Calculated properties

Calculations on gaseous Co(OMe)2 (name: dimethoxocobalt) with ωB97X-D3(BJ) yield a Co Hirshfeld charge of 0.49 e, a partial charge on each coordinated methoxy group in the Hirshfeld scheme of -0.25 e, a Hirshfeld spin on Co of 2.58 and a spin population per OMe ligand (Hirshfeld) of 0.21. With ωB97X-D3(BJ), we obtain for gaseous Co(SiCl3)(CO)3 (name: tricarbonyl(trichlorosilyl)cobalt) a Co Hirshfeld charge of -0.10 e, a Hirshfeld charge on the trichlorosilyl ligand of 0.04 e, an algebraically smallest Hirshfeld charge of an individual carbon monoxide ligand of -0.01 e and a most positive Hirshfeld charge on a single CO ligand of 0.07 e. With ωB97X-D3(BJ), we obtain for gaseous Co(CO)2(NO)(OH2) (name: aquadicarbonyl(nitrosyl)cobalt) a Co Hirshfeld charge of 0.03 e, a Hirshfeld fragment charge of each CO ligand of -0.01 e, a Hirshfeld charge on the nitrosyl ligand of -0.21 e and a Hirshfeld charge on the aqua ligand of 0.20 e. Calculations on gaseous Co(NH2)⁻ (quartet, anion of: amidocobalt) with ωB97X-D3(BJ) yield a Co Hirshfeld charge of -0.58 e, a sum of Hirshfeld atomic charges in the amido ligand of -0.42 e, a Hirshfeld spin on Co of 2.88 and a net spin population on the amido moiety in the Hirshfeld scheme of 0.12. With ωB97X-D3(BJ), we obtain for gaseous Co(OMe)2⁻ (triplet, anion of: dimethoxocobalt) a Co Hirshfeld charge of -0.01 e, a partial charge on each coordinated methoxy group in the Hirshfeld scheme of -0.49 e, a Hirshfeld spin on Co of 1.92 and a spin population per OMe ligand (Hirshfeld) of 0.04. Calculations on gaseous CoCl2(NH3) (name: amminedichlorocobalt) with ωB97X-D3(BJ) yield a Co Hirshfeld charge of 0.35 e, a Hirshfeld charge per Cl atom of -0.32 e, a partial charge carried by the NH₃ ligand in the Hirshfeld scheme of 0.30 e, a Hirshfeld spin on Co of 2.69, a Hirshfeld ρs per Cl atom of 0.13 and an ammine ligand spin population (Hirshfeld) of 0.07. With ωB97X-D3(BJ), we obtain for gaseous Co(CO)(NO)(PH3)⁺ (doublet, cation of: carbonyl(nitrosyl)(phosphine)cobalt) a Co Hirshfeld charge of 0.26 e, a CO ligand charge (Hirshfeld) of 0.18 e, a Hirshfeld charge on the nitrosyl ligand of 0.18 e, a net Hirshfeld charge of the phosphine fragment of 0.38 e, a Hirshfeld spin on Co of 1.78 and a carbonyl ligand Hirshfeld spin population of 0.00. With ωB97X-D3(BJ), we obtain for gaseous CoBr(CO)⁺ (quartet, cation of: bromo(carbonyl)cobalt) a Co Hirshfeld charge of 0.65 e, a Br Hirshfeld charge of 0.04 e, a CO ligand charge (Hirshfeld) of 0.32 e, a Hirshfeld spin on Co of 2.64, a Hirshfeld spin on Br of 0.34 and a carbonyl ligand Hirshfeld spin population of 0.03.